Computed values

Task: estimate the r²SCAN result for Ti4VIn3 in I4/mmm (+3% uniaxial strain along [100]).
Answer: theoretical band gap E_g 0.00 eV

Q: What does HSE give for Cu8ScSi8U3 in I4mm, no. 107 (ε_biax = +1.5% in the (001) plane)?
A: The DOS near E_F (about ±0.4 eV) is 0.270 states/eV per atom, the near-E_F spin polarization is 12.94 % and the highest spin magnetic moment among all atomic sites is 2.020 μ_B.

Q: What does GGA-PBEsol give for HfMn4W in F-43m, no. 216 (uniaxial [111] strain of +3%)?
A: The theoretical band gap E_g is 0.00 eV.

Q: What does rMS-RPBEl give for ZnGeO3 (zinc metagermanate) in R32, no. 155?
A: The cell volume per atom is 10.1 Å3/atom.

Task: estimate the GGA-PBEsol result for monoclinic gadolinium oxide in C2/m, no. 12.
Answer: highest spin magnetic moment among all atomic sites 6.782 μ_B

Task: estimate the PET-OMat-S (machine-learned potential) result for KSc2Br6 in P-31m.
Answer: heat of formation -1.83 eV/atom

Q: What does sX-LDA give for BiRhSe in P213, no. 198 (under biaxial strain of +3% in the (111) plane, other dimensions fixed)?
A: The theoretical band gap E_g is 0.31 eV.

Q: What does HSE give for CdMgSe3Zn in P63mc, no. 186 (under 6 GPa)?
A: The conduction-band effective mass is 0.15 mₑ.

Q: What does GGA-PBEsol give for Ca3Hg3As2Sb in P-62m?
A: The cell volume per atom is 24.8 Å3/atom.

Q: What does HSE give for Ge3Zr in Cmcm, no. 63?
A: The cell volume per atom is 18.2 Å3/atom.

Task: estimate the r²SCAN result for BiGaO in R-3m, no. 166.
Answer: heat of formation -0.80 eV/atom

Task: estimate the OFR2 result for CrN4NbTi2 in Cm, no. 8 (collinear up-up-down state).
Answer: magnetic moment per atom 0.10 μ_B/atom

Task: estimate the HSE result for BiCa2O6Os in R-3, no. 148 (ε_biax = -2% in the (0001) plane).
Answer: theoretical band gap E_g 1.66 eV

Q: What does PET-OMat-S (machine-learned potential) give for K3NaAg2SbBi in Imm2?
A: The heat of formation is -0.35 eV/atom.

Task: estimate the PET-OMAD-S+D3(BJ) (machine-learned potential) result for ordered In0.8Al0.1Ga0.1P0.6Sb0.4 in C2, no. 5 ([100]–[010] shear strain: +1.5%).
Answer: total energy per atom referenced to zero strain 0.649 meV per atom and shearing stress (τ) 0.492 GPa

Q: What does r²SCAN give for In2LaPdSi in I4mm, no. 107?
A: The unit-cell edge length a is 4.438 Å, the lattice parameter c is 11.43 Å, the theoretical density is 7.420 g cm⁻³, the average nearest-neighbor distance is 2.656 Å, the shortest Si–neighbor distance in the first coordination shell is 2.320 Å and the longest Si–X distance (X = first-shell neighbor) is 2.320 Å.